HCl-modified (1.7 nm⁻²) reconstructed a-InGaZnO4 surface with OH, recoil ejection of GaCl from the surface, kick along the outward normal to the group GaCl as a whole, which has 3 Ga-O bonds to the surface and whose Ga lies 1.71 Å below the highest atom, 1.16 nm² cell at 0 K, one trajectory after a recoil of 9.045 eV by r²SCAN molecular dynamics (remark: may be off, as the trajectory didn't conserve energy well; a learned potential made the glass) -> net potential-energy increase ΔEp after 181.3 fs 6.44 eV, net potential-energy increase ΔEp after 238.68 fs 6.54 eV, net potential-energy increase ΔEp after 339.18 fs 6.41 eV, net potential-energy increase ΔEp after 442.68 fs 6.64 eV
bare C54-TiSi2(001), recoil ejection of Ti from the surface, kick along the outward normal to the Ti atom, which has 2 Ti-Ti and 8 Ti-Si bonds to the surface and lies 0.07 Å below the highest atom, 1.57 nm² cell at 0 K, one trajectory after a recoil of 7.239 eV by r²SCAN molecular dynamics -> net potential-energy increase ΔEp after 9.79 fs 0.82 eV, net potential-energy increase ΔEp after 20.92 fs 1.99 eV, net potential-energy increase ΔEp after 33.46 fs 3.14 eV, net potential-energy increase ΔEp after 45.49 fs 4.00 eV, net potential-energy increase ΔEp after 62.5 fs 4.97 eV, net potential-energy increase ΔEp after 79.49 fs 5.60 eV
Si(100)-(2×1), with one Br on each dimer atom, one impact of a neutral 5 eV F atom, incident along the normal, aimed at a point 0.1 Å from the highest Si atom, on a line that passes 0.77 Å from Br 2.1 Å above the top and 0.10 Å from Si at the top, slab at 0 K, depths below the host's highest atom, negative above it by r²SCAN molecular dynamics (remark: one trajectory, not a mean) -> net potential-energy increase ΔEp after 1.2 fs -0.45 eV, net potential-energy increase ΔEp after 9.7 fs -0.55 eV, net potential-energy increase ΔEp after 18 fs -0.68 eV, net potential-energy increase ΔEp after 26.5 fs 0.82 eV, net potential-energy increase ΔEp after 31.2 fs 2.79 eV, net potential-energy increase ΔEp after 40.4 fs -0.14 eV
reconstructed F-terminated amorphous SiO2, one impact of a neutral 25 eV Kr atom, incident along the normal, aimed at a point 0.1 Å from the highest Si atom, on a line that passes 0.89 Å from F 0.8 Å above the top and 0.10 Å from Si 0.4 Å below the top, slab at 0 K, depths below the host's highest atom, negative above it by r²SCAN molecular dynamics (remark: the total energy wasn't well conserved; one trajectory, not a mean; a learned potential made the glass) -> net potential-energy increase ΔEp after 57.6 fs 12.80 eV, net potential-energy increase ΔEp after 97.9 fs 14.40 eV, net potential-energy increase ΔEp after 139.5 fs 15.82 eV, net potential-energy increase ΔEp after 179.7 fs 15.21 eV, net potential-energy increase ΔEp after 263.7 fs 12.86 eV, net potential-energy increase ΔEp after 305.7 fs 12.67 eV
pristine MgO(100), one impact of a neutral 25 eV Ar atom, incident along the normal, aimed at a point 0.1 Å from the highest Mg atom, on a line that passes 0.10 Å from Mg at the top and 0.09 Å from O 2.1 Å below the top, slab at 0 K, depths below the host's highest atom, negative above it by r²SCAN molecular dynamics (remark: the total energy wasn't well conserved; one trajectory, not a mean) -> net potential-energy increase ΔEp after 1.2 fs -0.03 eV, net potential-energy increase ΔEp after 7.1 fs -0.05 eV, net potential-energy increase ΔEp after 13 fs 0.00 eV, net potential-energy increase ΔEp after 18.9 fs 0.90 eV, net potential-energy increase ΔEp after 25.3 fs 9.10 eV, net potential-energy increase ΔEp after 26.8 fs 11.26 eV
AlN(0001) with a 75:25 NH2/NH3 termination of the top Al atoms, recoil ejection of H from the surface, kick along the outward normal to the H atom, which has 1 H-N bond to the surface and is outermost, 1.00 nm² cell at 0 K, one trajectory after a recoil of 5.737 eV by r²SCAN molecular dynamics -> net potential-energy increase ΔEp after 1.71 fs 1.60 eV, net potential-energy increase ΔEp after 3.93 fs 3.67 eV, net potential-energy increase ΔEp after 7.95 fs 4.68 eV, net potential-energy increase ΔEp after 14.23 fs 4.94 eV, net potential-energy increase ΔEp after 21.11 fs 5.08 eV, net potential-energy increase ΔEp after 28.25 fs 5.08 eV
clean Cu(111) surface, one impact of a neutral 25 eV Kr atom, incident along the normal, aimed at a point 0.1 Å from the highest Cu atom, on a line that passes 0.10 Å from Cu at the top and 1.36 Å from Cu 2.1 Å below the top, slab at 0 K, depths below the host's highest atom, negative above it by r²SCAN molecular dynamics (remark: one trajectory, not a mean) -> net potential-energy increase ΔEp after 584.5 fs 6.06 eV
pristine Ru(0001) after an uptake of 1.3 Cl atoms nm⁻², recoil ejection of RuCl from the surface, kick along the outward normal to the group fragment of 1 Ru and 1 Cl as a whole with ligands that it shared with its neighbours, which has 9 Ru-Ru and 2 Cl-Ru bonds to the surface and whose Ru lies 1.95 Å below the highest atom, 0.76 nm² cell at 0 K, one trajectory after a recoil of 8.844 eV by r²SCAN molecular dynamics -> net potential-energy increase ΔEp after 169.09 fs 7.65 eV, net potential-energy increase ΔEp after 245 fs 7.91 eV
monolayer of WS2, one impact of a neutral 15 eV Ar atom, incident along the normal, on a line that passes 0.49 Å from S at the top and 1.42 Å from W 1.6 Å below the top, slab at 0 K, depths below the host's highest atom, negative above it by r²SCAN molecular dynamics (remark: one trajectory, not a mean) -> net potential-energy increase ΔEp after 1.3 fs -0.01 eV, net potential-energy increase ΔEp after 8.9 fs 0.10 eV, net potential-energy increase ΔEp after 16.7 fs 1.11 eV, net potential-energy increase ΔEp after 25.1 fs 5.30 eV, net potential-energy increase ΔEp after 29.3 fs 7.35 eV, net potential-energy increase ΔEp after 42.4 fs 11.00 eV
pristine TiN(100), one impact of a neutral 25 eV Kr atom, incident along the normal, aimed at a point 0.1 Å from the highest Ti atom, on a line that passes 0.10 Å from Ti 0.2 Å below the top and 0.10 Å from N 2.2 Å below the top, slab at 0 K, depths below the host's highest atom, negative above it by r²SCAN molecular dynamics (remark: one trajectory, not a mean) -> net potential-energy increase ΔEp after 242.8 fs 7.81 eV, net potential-energy increase ΔEp after 367.8 fs 5.18 eV
initially bare Al(111), then modified (added F: 10.9 per nm²), recoil ejection of AlF from the surface, kick along the outward normal to the group AlF as a whole, which has 4 Al-F bonds to the surface and whose Al lies 1.55 Å below the highest atom, 0.83 nm² cell at 0 K, one trajectory after a recoil of 8.323 eV by r²SCAN molecular dynamics -> net potential-energy increase ΔEp after 9.01 fs 1.68 eV, net potential-energy increase ΔEp after 21.26 fs 4.58 eV, net potential-energy increase ΔEp after 36.84 fs 5.02 eV, net potential-energy increase ΔEp after 59.1 fs 4.93 eV, net potential-energy increase ΔEp after 86.66 fs 5.39 eV, net potential-energy increase ΔEp after 119.35 fs 6.64 eV
rearranged form of fluorinated monoclinic HfO2(-111), with F, then modified (O replaced by 2 F: 1.5 per nm²), recoil ejection of HfF5 from the surface, kick along the outward normal to the group HfF5 as a whole with ligands that it shared with its neighbours, which has 2 Hf-O, 1 Hf-F and 5 F-Hf bonds to the surface and whose Hf lies 3.77 Å below the highest atom, 1.31 nm² cell at 0 K, one trajectory after a recoil of 13.84 eV by r²SCAN molecular dynamics (remark: may be off, as the trajectory didn't conserve energy well) -> net potential-energy increase ΔEp after 16.65 fs 1.57 eV, net potential-energy increase ΔEp after 36.7 fs 3.13 eV, net potential-energy increase ΔEp after 59.79 fs 5.08 eV, net potential-energy increase ΔEp after 86.22 fs 7.59 eV, net potential-energy increase ΔEp after 116.65 fs 8.25 eV, net potential-energy increase ΔEp after 142.63 fs 8.17 eV